According to LAK on r2SCAN geometries, an O atom (bonded to 1 In and 2 Ga; 2.96 Å from the defect) at an O vacancy with two H 3.9 and 4.1 Å away (charge 0; as two H on metals; the missing O was bonded to 3 Ga; the metals nearest to the vacant site are Ga at 2.1 Å, Ga at 2.1 Å, Ga at 2.8 Å, Ga at 2.9 Å and Ga at 2.9 Å) in In-Ga-O in the amorphous phase (In:Ga at. ratio 1:5) (remark: such values missed their lab check; a learned potential made the glass; includes a lasting rearrangement of the glass) has a ¹⁷O NMR quadrupolar coupling parameter C_Q of 3.87 MHz.

According to LAK on r2SCAN geometries, an O atom (bonded to 2 In and 1 Ga at 1.82 to 2.14 Å) in In-Ga-O in the amorphous phase (In:Ga at. ratio 3:1) (pristine, quenched model 8) (remark: such values missed their lab check; a learned potential made the glass) has a ¹⁷O NMR quadrupolar coupling parameter C_Q of 5.25 MHz.

According to LAK on r2SCAN geometries, an O atom (bonded to 4 In; 3.50 Å from the defect) at an O vacancy (charge +2; the missing O was bonded to 3 In; nearest metals In at 2.3 Å, In at 2.4 Å, In at 2.4 Å, In at 3.2 Å and In at 3.5 Å) in amorphous In-Zn oxide (In:Zn = 5:1) (remark: such values missed their lab check; a learned potential made the glass) has a ¹⁷O NMR quadrupolar coupling parameter C_Q of 2.61 MHz.

At the DFT-r2SCAN level, an O atom (of a hydroxyl; neighbours Zn at 2.02 Å (which has 4 O), In at 2.19 Å (6 O), In at 2.25 Å (6 O); H at 1.017 Å; 1.02 Å from the defect) at interstitial H (charge +1; as a hydroxyl; nearest metals Ga at 2.5 Å, In at 2.6 Å, Zn at 2.7 Å, In at 2.8 Å and Ga at 2.8 Å) in amorphous indium gallium zinc oxide with an atomic ratio of In:Ga:Zn = 2:3:1 (remark: such values missed their lab check; a learned potential made the glass) shows a ¹⁷O NMR quadrupolar coupling parameter C_Q of -3.47 MHz and an EFG asymmetry parameter η of 0.34.

At the LAK on r2SCAN geometries level, an O atom (bonded to 1 In, 1 Ga and 2 Zn; to 1 In and 2 Zn without the defect; 3.92 Å from the defect) at an O vacancy holding one H (charge -1; as H on metal; the missing O was bonded to 1 Ga and 3 Zn; nearest metals Zn at 1.7 Å, Ga at 2.1 Å, Zn at 2.5 Å, Zn at 2.8 Å and In at 2.8 Å) in amorphous indium gallium zinc oxide with an atomic ratio of In:Ga:Zn = 2:1:2 (remark: such values missed their lab check; a learned potential made the glass; it may ionize in a larger cell; metals trap two of the electrons, and in HSE06 such forms are almost never as stable as charge +1) shows a ¹⁷O NMR quadrupolar coupling parameter C_Q of 1.59 MHz.

At the DFT-r2SCAN level, an O atom (bonded to 3 In and 1 Zn; 3.47 Å from the defect) at interstitial H (charge -1; as a hydroxyl; nearest metals In at 2.4 Å, In at 2.5 Å, Zn at 2.6 Å, In at 2.7 Å and In at 2.8 Å) in In-Zn-O in the amorphous phase (In:Zn at. ratio 2:1) (remark: such values missed their lab check; a learned potential made the glass; it may ionize in a larger cell; metals trap two of the electrons, and in HSE06 such forms are almost never as stable as charge +1; includes a lasting rearrangement of the glass) shows a ¹⁷O NMR quadrupolar coupling parameter C_Q of 2.78 MHz and an EFG asymmetry parameter η of 0.75.

At the LAK on r2SCAN geometries level, an O atom (bonded to 2 Ga and 1 Zn at 1.86 to 1.94 Å) in amorphous Ga-Zn oxide (Ga:Zn = 1:2) (defect-free, quenched sample 6) (remark: such values missed their lab check; a learned potential made the glass) shows a ¹⁷O NMR quadrupolar coupling parameter C_Q of 4.74 MHz.

At the r2SCAN with semicore states level, an O atom (bonded to 1 Ga and 2 Zn at 1.82 to 1.94 Å) in amorphous indium gallium zinc oxide with an atomic ratio of In:Ga:Zn = 1:3:6 (pristine, quenched model 7) (remark: such values missed their lab check; a learned potential made the glass; the sign means little, as η is near 1) shows a ¹⁷O NMR quadrupolar coupling parameter C_Q of -3.06 MHz.

At the r2SCAN with semicore states level, an O atom (bonded to 1 In, 1 Ga and 1 Zn at 1.84 to 2.14 Å) in amorphous indium gallium zinc oxide with an atomic ratio of In:Ga:Zn = 1:2:1 (pristine, quenched model 7) (remark: such values missed their lab check; a learned potential made the glass) shows a ¹⁷O NMR quadrupolar coupling parameter C_Q of 4.63 MHz.

According to HSE06 on r2SCAN geometries, an O atom (bonded to 1 In and 2 Ga; 2.69 Å from the defect) at interstitial H (charge +1; as a hydroxyl; nearest metals Ga at 2.4 Å, Ga at 2.4 Å, Ga at 2.4 Å, In at 2.8 Å and In at 2.9 Å) in In-Ga-O in the amorphous phase (In:Ga at. ratio 2:1) (remark: such values missed their lab check; a learned potential made the glass) has a ¹⁷O NMR quadrupolar coupling parameter C_Q of 4.71 MHz.

At the HSE06 on r2SCAN geometries level, an O atom (bonded to 1 In and 3 Zn; 3.29 Å from the defect) at interstitial H (charge -1; as a hydroxyl; nearest metals In at 2.6 Å, In at 2.6 Å, In at 2.6 Å, Ga at 2.7 Å and Zn at 2.9 Å) in amorphous indium gallium zinc oxide with an atomic ratio of In:Ga:Zn = 5:1:6 (remark: such values missed their lab check; a learned potential made the glass; it may ionize in a larger cell; metals trap two of the electrons, and in HSE06 such forms are almost never as stable as charge +1; includes a lasting rearrangement of the glass) shows a ¹⁷O NMR quadrupolar coupling parameter C_Q of 2.28 MHz.

At the DFT-r2SCAN level, an O atom (bonded to 3 In and 1 Zn; 2.58 Å from the defect) at an O vacancy (charge +2; the missing O was bonded to 2 In and 2 Zn; nearest metals Zn at 2.1 Å, In at 2.3 Å, Zn at 2.5 Å, In at 3.0 Å and In at 3.6 Å) in In-Zn-O in the amorphous phase (In:Zn at. ratio 1:1) (remark: such values missed their lab check; a learned potential made the glass; includes a lasting rearrangement of the glass) shows a ¹⁷O NMR quadrupolar coupling parameter C_Q of 1.37 MHz and an EFG asymmetry parameter η of 0.85.